HSE06 + SOC gives holes in Y2O2(CN2) (P-3m1) a thermopower at 900 K for a doping level of 1e+18 cm⁻³ of 834 μV K⁻¹, a thermopower at 900 K for a doping level of 1e+19 cm⁻³ of 635 μV K⁻¹, a thermopower at 900 K for a doping level of 1e+20 cm⁻³ of 437 μV K⁻¹ and a thermopower at 900 K for a doping level of 1e+21 cm⁻³ of 239 μV K⁻¹.
r2SCAN gives Sr2ZnO3 (C2/c) an average Sr vibrational frequency ωav of 140 1/cm, an average Zn vibrational frequency ωav of 201 1/cm and an average O vibrational frequency ωav of 348 1/cm.
r2SCAN predicts that monoclinic Cd1 Cu2 Ge1 S1 Se3 (No. 8) has a thermal expansion contribution to the band gap temperature coefficient at room temperature of -0.10 meV/K, a band gap shift due to zero-point lattice expansion of -18 meV and a lattice-expansion term of the band-gap renormalisation at room temperature of -36 meV.
r2SCAN gives tetragonal Cu1 Ga1 Mg2 Se4 (No. 121) (for T = 300 K) a lattice contribution to the thermal conductivity along a within one grain of size 100 nm of 3.2 W/(m·K), a grain-interior phonon thermal conductivity parallel to b at 100 nm grain size of 3.2 W/(m·K) and a κL along c in a single 100 nm grain of 2.6 W/(m·K).